## NaSrP (P6̄2m, #189)
G0W0 with the Wannier-Mott model (from r2SCAN) results
energy of the lowest direct exciton by G0W0 and the Bethe-Salpeter equation: 2.49 eV